DFT results

crystal	system	theory	remark	shortest vacancy–Sc distance after geometry optimization [Å]	shortest vacancy–Rh distance after geometry optimization [Å]	shortest vacancy–N distance after geometry optimization [Å]	shortest vacancy–Al distance after geometry optimization [Å]	relaxed distance from the displaced N to its nearest Rh neighbor [Å]	relaxed distance from the displaced N to its nearest Al neighbor [Å]
a shorted capacitor of wurtzite Al0.67Sc0.33N (0001) between Rh-ended RhAl(001) electrodes	8 cation planes thick, ordered alloy with zigzag chains of the rarer cation, CsCl-type RhAl strained to fit the film, abrupt single-domain model, polarized from bottom to top, with one N moved from the film's outermost layer into the electrode at the bottom interface, one per 83 Å², neutral cell	r2SCAN+rVV10	not checked against measurements; the electrode is strained by up to 5.3%	1.99	1.86	2.79	1.80	2.01	1.91